First-principles data

compound  space group  case  method  result
Cs2TlGaCl3F3  R3m  -  HSE06@PBE  calculated minimum vertical band gap 2.649 eV
B4SbP3  P-43m  +3% biaxial strain in the (110) plane  PBE  density ρ 3.840 g cm⁻³; avg. NN distance rNN 2.047 angstrom; shortest center-to-vertex distance in the B coordination polyhedron 2.023 angstrom; longest B–X distance (X = first-shell neighbor) 2.228 angstrom; ε⊥ (normal to the (110) plane) -0.712 %